DFT results

According to SCAN, AlGaP2 (space group P-4m2) has a volume of 20.5 Å³ per atom.

At the PET-MAD-S 1.6 (machine-learned potential) level, GeSi<sub>2</sub>N<sub>4</sub> (space group P2<sub>1</sub>/m) shows a volume of 11.0 Å³ per atom.

According to r2SCAN, SnGeO<sub>4</sub> (space group I-4m2) has a lattice constant a of 3.864 Å, a lattice constant c of 9.685 Å, a density of 5.866 g/cm³, a mean distance to the nearest neighbour of 1.920 Å and a shortest distance between two atoms of 1.864 Å.

At the PBEsol level, a (110)-oriented surface of NaCl-type BaS (6.7 Å film) shows an electron affinity of 2.32 eV. In experiments on BaS (cubic, Fm-3m), the electron affinity is 0.84 eV (800 K).

At the rev-vdW-DF2 level, a (010)-oriented surface of Ag<sub>2</sub>CuSn (space group P2<sub>1</sub>/m) (9.1 Å film) shows a density of states within about 0.2 eV of the Fermi level of 0.256 states/eV per atom.

According to r2SCAN, SnGe<sub>4</sub>C (space group P3m1) has a density of states within about 0.4 eV of the Fermi level of 0.160 states/eV per atom.

At the HSE06 level, substitutional lithium on the zinc site (Li<sub>Zn</sub>) in MgZnO<sub>2</sub> (space group R-3m) (1 in 8) shows a calculated widest gap near the Fermi level of 4.025 eV, a calculated gap between filled and empty levels of 0.000 eV, a net spin moment of the cell of 0.995 μB and a largest spin moment on one atom of 0.175 μB. Experiment gives Mg0.5Zn0.5O (alloy) a band gap of 4.5 eV (film, metastable solid solution).

According to rev-vdW-DF2, a (11-20)-oriented surface of HfTaCN (space group R3m) (7.9 Å film) has a calculated band gap of 0.00 eV.

According to PBE, ZrTiN<sub>2</sub> (space group P3m1) has a density of states within about 0.4 eV of the Fermi level of 0.294 states/eV per atom.

At the PBE level, the (11-20) surface of Zn2SSe (space group R3m) (5.9 Å film) shows a surface energy of 0.38 J/m².

At the HSE06@PBE level, a (010)-oriented surface of ZnGeN<sub>2</sub> (space group P2<sub>1</sub>/c) (6.4 Å film) shows a calculated smallest direct gap of 2.918 eV. In the lab, bulk ZnGeN2 (Pna21) shows a band gap of 3.2 eV.

According to PBEsol, Zn substituting for Al in NbRu2Al (space group Fm-3m) (1 in 8) has a density of states within about 0.4 eV of the Fermi level of 0.271 states/eV per atom.